Simulation summary

At the RPBE//rev-vdW-DF2 level, AlH3(N(CH3)3) adsorbed on Al-terminated γ-TiAl(110) (remark: the same calculation in rev-vdW-DF2 missed its lab check on binding energies) shows a ΔG$_{ads}$ (harmonic approximation, 200 °C, 10 Pa) of 0.32 eV, a ΔG$_{ads}$ (harmonic approximation, 300 °C, 10 Pa) of 0.60 eV and a ΔG$_{ads}$ (harmonic approximation, 400 °C, 10 Pa) of 0.87 eV. According to rev-vdW-DF2, SiF2 adsorbed on Mo(321) (remark: this method missed its lab check on binding energies) has a ΔG$_{ads}$ (harmonic approximation, 200 °C, 10 Pa) of -1.67 eV, a ΔG$_{ads}$ (harmonic approximation, 300 °C, 10 Pa) of -1.42 eV and a ΔG$_{ads}$ (harmonic approximation, 400 °C, 10 Pa) of -1.17 eV.